{"compound": "pyridine adsorbed on Si(110), with one H on each top Si atom", "system": "not dissociated, surface concentration 0.80E14 cm-2", "method": "r2SCAN+rVV10", "remark": "not checked against measurements", "E_ads (negative for stable adsorption) [eV]": -0.36}
{"compound": "XeF2 adsorbed on bare α-quartz SiO2(0001), closed by siloxane bridges", "system": "coverage 0.70 per nm², intact", "method": "RPBE-D3//r2SCAN+rVV10", "remark": "not checked against measurements", "E_ads (negative for stable adsorption) [eV]": -0.28}
{"compound": "SiH3 on a distorted clean cubic TaN(100) surface", "system": "not dissociated, surface concentration 0.65E14 cm-2", "method": "rev-vdW-DF2", "remark": "the same calculation in r2SCAN+rVV10 missed its lab check; the thin slab distorts; the surface is metastable, as it has a lower form; at best metastable, as a reacted form is lower in r2SCAN+rVV10", "E_ads (negative for stable adsorption) [eV]": -2.84}
{"compound": "Zr(NMe2)4 adsorbed on amorphous Si3N4 with 4.3 NH2 and 4.3 NH per nm²", "system": "not dissociated, surface concentration 0.86E14 cm-2", "method": "HSE06-D3//r2SCAN+rVV10", "remark": "not checked against measurements; partly dissociated, with a bond stretched by over 18%; one small patch, and a learned potential made the glass; the surface is metastable, as it has a lower form; a bond of the surface opens", "E_ads (negative for stable adsorption) [eV]": -1.85}
{"compound": "adsorbed HCl on Ge(111):H with every surface Ge site bearing one H", "system": "not dissociated, surface concentration 0.80E14 cm-2", "method": "RPBE-D3//r2SCAN+rVV10", "remark": "not checked against measurements", "E_ads (negative for stable adsorption) [eV]": -0.15}
{"compound": "EtCpH adsorbed on Mo(110)", "system": "EtCpH: 1-ethylcyclopentadiene", "method": "r2SCAN+rVV10//rev-vdW-DF2", "remark": "the same calculation in rev-vdW-DF2 missed its lab check", "adsorption energy (negative values indicate binding) [eV]": -2.89, "energy of formation from CH4(g) and H2(g) [eV]": 5.13}
{"compound": "adsorbed CH4 on Ir(111) with preadsorbed CH at 7.8 per nm²", "system": "1.03 nm² surface supercell", "method": "optB88-vdW//rev-vdW-DF2", "remark": "the same calculation in rev-vdW-DF2 missed its lab check on clean surfaces", "adsorption energy (negative values indicate binding) [eV]": -0.22, "change in adsorption energy relative to the clean surface (positive = weaker binding) [eV]": -0.04}
{"compound": "Me3In on the clean (100) face of MgO", "system": "not dissociated, surface concentration 0.71E14 cm-2", "method": "HSE06-D3//r2SCAN+rVV10", "remark": "not checked against measurements", "E_ads (negative for stable adsorption) [eV]": -1.57}
{"compound": "CO2 adsorption complex on OH-covered amorphous HfO2, with 6.7 OH groups/nm²", "system": "not dissociated, surface concentration 0.84E14 cm-2", "method": "r2SCAN+rVV10", "remark": "not checked against measurements; one small patch, and a learned potential made the glass; at best metastable, as a reacted form is lower in r2SCAN+rVV10", "E_ads (negative for stable adsorption) [eV]": -0.49}
{"compound": "OH on pristine cubic (bixbyite) In2O3(111)", "system": "not dissociated, surface concentration 0.56E14 cm-2", "method": "RPBE-D3//r2SCAN+rVV10", "remark": "not checked against measurements", "E_ads (negative for stable adsorption) [eV]": -1.54}
{"compound": "Al(Me-amd)(CH3)2 adsorbed on Cu(111)", "system": "Me-amd: N,N'-dimethylacetamidinate", "method": "r2SCAN+rVV10//rev-vdW-DF2", "remark": "the same calculation in rev-vdW-DF2 missed its lab check", "adsorption energy (negative values indicate binding) [eV]": -1.39, "formation energy relative to Al(s), CH4(g), NH3(g) and H2(g) [eV]": 3.86}
{"compound": "Sc(N(CH3)2)3 adsorbed on Al/Sc-terminated Al3Sc(111)", "method": "r2SCAN+rVV10//rev-vdW-DF2", "remark": "the same calculation in rev-vdW-DF2 missed its lab check", "adsorption energy (negative values indicate binding) [eV]": -2.94, "formation energy relative to Sc(s), CH4(g), NH3(g) and H2(g) [eV]": 2.57}